HSE06 hybrid DFT gives InFeO3 (C2/m, No. 12) a computed band gap of 3.80 eV.
r2SCAN meta-GGA predicts that Mg2MoO5 (C2/m) has a computed band gap of 3.22 eV.
r2SCAN meta-GGA predicts that AlPtHfLi (F-43m, No. 216) has a computed band gap of 1.54 eV.
HSE06 hybrid DFT gives Li9La2As5 (P63mc) a computed band gap of 1.54 eV.
HSE06 hybrid DFT gives ReCd4Na5O10 (C2/m, No. 12) a computed band gap of 2.33 eV.
r2SCAN meta-GGA predicts that K2CuMn2S4H (Cm, No. 8) has a computed band gap of 2.04 eV.
r2SCAN+rVV10 predicts that Ni4MgS5 (C2221, No. 20) has a computed band gap of 0.81 eV.
r2SCAN meta-GGA predicts that ordered P2Se0.75S4.25 (C2, No. 5) has a computed band gap of 2.38 eV.